At the DFT-PBEsol level, Bi3Br2ISr6 (C2/m) shows a direction-averaged hole mass m_h (harmonic mean) of 0.291 m₀, a polycrystalline shear modulus in the Voigt-Reuss-Hill approximation of 13.04 GPa, a VRH-averaged elastic modulus E of 32.90 GPa, a maximum zone-centre vibrational frequency of the computational cell of 133.1 cm-1, an energy of mixing ΔE_mix (reference states: Sr2BiI and Sr2BiBr, both in space group R-3m) of 4.014 meV/atom and a Poisson's ratio (Hill) of 0.262.

According to DFT-HSE06, AlH3K3Sb3Sc2 (R3) (remark: doubtful) has a direction-averaged hole mass m_h (harmonic mean) of 2.985 m₀.

At the DFT-PBEsol level, Br6HfMn (R-3) shows a direction-averaged hole mass m_h (harmonic mean) of 0.932 m₀, a polycrystalline shear modulus in the Voigt-Reuss-Hill approximation of 17.57 GPa, a VRH-averaged elastic modulus E of 42.12 GPa, an elastic stiffness coefficient c11 of 40.59 GPa, an elastic stiffness coefficient c12 of 6.68 GPa and an elastic stiffness coefficient c13 of 16.19 GPa.

At the HLE16 level, Cd5HgS4Te2 (P1) (remark: doubtful) shows a direction-averaged hole mass m_h (harmonic mean) of 0.465 m₀.

At the DFT-r2SCAN level, Ge2MgO6Sn (R3) shows a direction-averaged hole mass m_h (harmonic mean) of 0.858 m₀.

According to WC, Li2HgSiTe4 (I-42m) (remark: doubtful) has a direction-averaged hole mass m_h (harmonic mean) of 0.966 m₀.

According to DFT-r2SCAN, CsTlIn2I4 (P2/m) (remark: doubtful) has a direction-averaged hole mass m_h (harmonic mean) of 1.202 m₀.

At the vdW-DF3-opt1 level, F6InLa (Fm-3m) (remark: doubtful) shows a direction-averaged hole mass m_h (harmonic mean) of 1.591 m₀.

According to GLLB-SC, GaAlN2 (P3m1) has a direction-averaged hole mass m_h (harmonic mean) of 0.920 m₀.

At the DFT-PBEsol level, Sr4SbBiO (I4mm) shows a direction-averaged hole mass m_h (harmonic mean) of 0.233 m₀, a polycrystalline shear modulus in the Voigt-Reuss-Hill approximation of 26.63 GPa, a VRH-averaged elastic modulus E of 65.38 GPa, an elastic stiffness coefficient c11 of 85.86 GPa and an elastic stiffness coefficient c12 of 22.87 GPa.

According to DFT-r2SCAN, BrC2N2Na (C2/m) (remark: doubtful) has a direction-averaged hole mass m_h (harmonic mean) of 1.537 m₀.

At the BEEF-vdW level, LiIrSe2 (R-3m) shows a direction-averaged hole mass m_h (harmonic mean) of 1.051 m₀, a polycrystalline shear modulus in the Voigt-Reuss-Hill approximation of 25.11 GPa, a VRH-averaged elastic modulus E of 65.91 GPa, an elastic stiffness coefficient c11 of 139.5 GPa and an elastic stiffness coefficient c12 of 55.44 GPa.